Calculated properties

Task: estimate the r²SCAN ΔSCF on r²SCAN+rVV10 geometries result for a surface Hf atom (bonded to 5 O, and to N of the adsorbate; 0.6 Å below the adsorbate-free surface's top heavy atom; one of 2 alike) beside intact adsorbed Hf(NMe2)4 on clean m-HfO2(001) (adsorbed at an areal density of 0.95/nm²) (remark: its lab check passed, but had no case like this; the surface is metastable, as it has a lower form; partly dissociated, with a bond stretched by over 18%; includes a rearrangement of the slab; less sure for a transition metal in a compound).
Answer: ΔBE(Hf 4f7/2) vs. the substrate peak -0.35 eV, initial-state contribution to the Hf 4f7/2 core-level shift relative to the substrate peak -0.43 eV and core-hole screening contribution to the Hf 4f7/2 BE shift relative to the substrate signal 0.08 eV